When gaseous Ta(O)H (name: hydridooxotantalum) is calculated with PBE0-D3(BJ)//ωB97X-D3(BJ) (remark: not checked against measurements; a ground state's spin is unsure; lacks much of the ion's spin-orbit lowering), the adiabatic electron affinity (AEA) is 1.22 eV. We ran B2GP-PLYP-D3(BJ)//ωB97X-D3(BJ) on gaseous WO (name: tungsten monoxide) (remark: this method's mean absolute error is over its lab check's limit; includes a large, rough spin-orbit shift; a ground state's spin is unsure) and found that its adiabatic electron affinity (AEA) is 0.84 eV. We ran r2SCAN-D4//ωB97X-D3(BJ) on gaseous SbH(tBu)2 (name: bis(tert-butyl)hydridoantimony) (remark: not checked against measurements; the ion is at best metastable) and found that its adiabatic electron affinity (AEA) is -0.18 eV and its VDE of the anion is 0.64 eV. We ran ωB97M-V//ωB97X-D3(BJ) on gaseous ScCl2(thf) (name: dichloro(tetrahydrofuran)scandium) (remark: not checked against measurements; spin-contaminated) and found that its adiabatic electron affinity EA_ad (anion fragments into a weakly bound complex) is 0.19 eV. When gaseous Mn(C2Me2)(CO) (name: (2-butyne)(carbonyl)manganese) is calculated with ωB97M-V//ωB97X-D3(BJ) (remark: not checked against measurements; spin-contaminated), the adiabatic electron affinity (AEA) is 1.02 eV. When gaseous Cr(CO)5(CNMe) (name: pentacarbonyl(methyl isocyanide)chromium) is calculated with B2GP-PLYP-D3(BJ)//ωB97X-D3(BJ) (remark: not checked against measurements; spin-contaminated), the adiabatic electron affinity EA_ad (anion fragments into a weakly bound complex) is -0.14 eV and the vertical detachment energy of the anion (weakly bound fragments) is 2.42 eV. When gaseous CoCl(CO)3 (name: tricarbonylchlorocobalt) is calculated with CCSD(T)//ωB97X-D3(BJ) (remark: not checked against measurements; a large triples correction; a ground state's spin is unsure; spin-contaminated), the adiabatic electron affinity (AEA) is 2.13 eV. When gaseous B(NH3) (name: ammineboron) is calculated with r2SCAN-D4//ωB97X-D3(BJ) (remark: not checked against measurements; the neutral has a lower form; this method's vertical and adiabatic electronic energies are in an impossible order, so at least one is poor), the adiabatic electron affinity EA_ad (anion fragments into a weakly bound complex) is 3.56 eV.